HfO₂ with the monoclinic P21/c structure and dual cation substitution by Gd (12.5%) and Ta (12.5%), zero stress, one Hf₂₄Gd₄Ta₄O₆₄ special quasirandom structure (SQS) by r²SCAN+rVV10 -> effective coordination number of Gd 6.7, mean bond length around Gd 2.271 Å, effective coordination number of Hf 6.7, mean bond length around Hf 2.130 Å, effective coordination number of Ta 6.5, mean bond length around Ta 2.043 Å
gadolinium- and tantalum-doped TiO₂ anatase (1 Gd and 1 Ta in place of titanium in 8 formula units), most stable arrangement identified, P1 cell fully relaxed at 0 GPa by r²SCAN+rVV10 (remark: not checked against measurements) -> effective coordination number of Gd 5.8, largest Gd displacement magnitude u_max from ideal positions 0.09 Å, mean bond distance around Ta 1.972 Å, minimum bond length around Ta 1.919 Å, effective coordination number of Ta 5.9, largest Ta displacement magnitude u_max from ideal positions 0.15 Å
ZrO₂ (polar orthorhombic Pca2₁) doped with Gd on 6.25% of the cation sublattice and charge-balanced by vacancies on 1.56% of O sites, +1% biaxial strain relative to the polar phase's (111) plane, lowest-energy orientation for this phase, one Zr₃₀Gd₂O₆₃ SQS cell by r²SCAN+rVV10 -> effective coordination number of Gd 6.9, mean bond length around Gd 2.331 Å, effective coordination number of Zr 6.6, mean bond length around Zr 2.149 Å, effective coordination number of O 3.3, mean bond length around O 2.155 Å
antipolar orthorhombic (Pbca) Hf0.5Zr0.5O2 with Gd on 6.25% of the cation sites and compensating vacancies on 1.56% of the O sites, clamped to the polar phase's (001) plane at 0% biaxial strain, in its own lowest orientation, one quasi-random Hf15Zr15Gd2O63 cell by r²SCAN+rVV10 -> effective coordination number of Gd 6.4, mean bond length around Gd 2.294 Å, effective coordination number of Hf 6.8, mean bond length around Hf 2.136 Å, effective coordination number of Zr 6.7, mean bond length around Zr 2.149 Å